Computed values

amorphous SiO2 with 4.1 OH per nm², reaction [C5H13O2Si]* + Ru(dmbd)(CO)3 → [C5H13O2Si]Ru(dmbd)(CO)2* + CO (Ru(dmbd)(CO)3 = tricarbonyl(2,3-dimethylbutadiene)ruthenium) at a full inhibitor layer of trimethoxy(propyl)silane (bound by Si(nPr)(OMe)3 + H* → SiC5H13O2* + CH4O; 2.8 per nm²), less one molecule per cell,, 1.45 nm² cell, gas at 10 Pa by transition-state theory on HSE06-D3(BJ)//r²SCAN+rVV10 (remark: not checked against measurements; an unconfirmed saddle; one patch of a glass that a learned potential made; the slab has a lower form; with estimated vibrations) → Arrhenius activation energy of the reaction from the adsorbed state at 250 °C 2.17 eV, log k (base 10, k in s⁻¹) for the surface reaction from the adsorbed state at 250 °C -9.8, log10 of the reverse rate constant in s⁻¹ at 250 °C 10.6, log10 of the probability of reaction per gas-surface collision at 250 °C -20.4
In-Ga-Zn oxide (amorphous, 2:1:1 metal atomic ratio), In atom (bonded to 6 O at 2.05 to 2.51 Å), defect-free quenched configuration #2 by HSE06 on r²SCAN geometries (remark: such values missed their lab check, which had only other elements; a learned potential made the glass) → QCC C_Q for In-115 439 MHz